Computed values

## bare TiN(100), surface N atom (bonded to 5 Ti, and to Zr of the adsorbate; 0.1 Å above the adsorbate-free surface's top heavy atom) beside the adsorbed product of the step ZrCp(NMe2)3 → Zr(C5H5)(NMe2)2* + NMe2*, coverage 0.86 per nm²
r²SCAN on r²SCAN+rVV10 geometries results
remark: the program warned about the relaxation's electronic state; the product may have lower forms
ground-state partial charge on N from Bader analysis: -1.92 e
q_Bader(N) with the core hole (hole charge included): -1.59 e